First-principles data

Hf<sub>2</sub>Ti<sub>3</sub>MoN<sub>6</sub> (Cm, no. 8)
functional: r²SCAN
computed bandgap energy: 0.00 eV

Zr<sub>2</sub>Ag (I4/mmm, no. 139), at 3 GPa
functional: WC
computed bandgap energy: 0.00 eV

Fe<sub>2</sub>CoNi (Pmmm, no. 47), -1% uniaxial strain along [010]
functional: LDA
remark: doubtful
atomic volume: 10.0 Å³ per atom

CoNi<sub>3</sub>Si<sub>4</sub> (R3, no. 146), -1.5% biaxial strain in the (0001) plane
functional: PET-OMAD-S (machine-learned potential)
atomic volume: 10.8 Å³ per atom

L12-ordered Fe<sub>3</sub>Au
functional: revPBE
formation energy from the elements: 0.11 eV atom⁻¹

LiFeC<sub>2</sub>O<sub>6</sub> (R32, no. 155)
functional: PBE
atomic volume: 10.1 Å³ per atom

La<sub>2</sub>ScGaO<sub>6</sub> (Fm-3m, no. 225), at 15 GPa
functional: PBEsol
atomic volume: 11.4 Å³ per atom

zirconium germanate (P321, no. 150), at 0.5 GPa
functional: LDA
computed E<sub>g</sub>^dir: 3.841 eV

hafnium disilicide (Fm-3m, no. 225)
functional: r²SCAN
formation energy from the elements: 0.29 eV atom⁻¹

Li<sub>4</sub>AlGa<sub>3</sub>O<sub>8</sub> (P-3m1, no. 164)
functional: PBE
harmonic average of the effective mass of holes over crystal directions: 1.403 m0

Cs<sub>2</sub>ZrPCl (P-6m2, no. 187)
functional: r²SCAN
density of states within about 0.2 eV of the Fermi energy: 0.865 states/eV per atom

HfW<sub>3</sub>Mo<sub>2</sub>N<sub>6</sub> (C2/m, no. 12)
functional: PBE
atomic volume: 10.4 Å³ per atom

TaNb<sub>3</sub>As<sub>2</sub>Bi<sub>2</sub> (Pmm2, no. 25)
functional: r²SCAN
remark: without LO-TO splitting
top zone-centre optical mode: 246 1/cm

PtSSe, 2D slab
functional: LDA
valence band maximum below the vacuum level: 6.06 eV

LaLuY<sub>2</sub>O<sub>6</sub> (Pm, no. 6), -3% uniaxial strain along [010]
functional: LAK
remark: doubtful
harmonic average of the effective mass of holes over crystal directions: 1.273 m0

Al<sub>3</sub>B<sub>2</sub>P<sub>2</sub>As<sub>3</sub> (R3m, no. 160)
functional: MACE-MPA-0 (machine-learned potential)
bulk modulus K: 80 GPa